Calculated properties

SrCa$_3$Pb$_{12}$ in Im$\bar{3}$m, neutral missing Pb atom, 32 atoms per supercell by DFT (PBE) (remark: doubtful) => density of states within about 0.4 eV of the Fermi level 0.551 states/eV per atom